| crystal | theory | shortest bond from adsorbate C to surface Al [Å] | shortest bond from adsorbate N to surface Al [Å] | C-H bond length within the adsorbate [Å] | C-N bond length within the adsorbate [Å] | N-H bond length within the adsorbate [Å] |
|---|---|---|---|---|---|---|
| CHNH adspecies on the Al termination of NiAl(100) | rev-vdW-DF2 | 2.04 | 1.99 | 1.10 | 1.53 | 1.03 |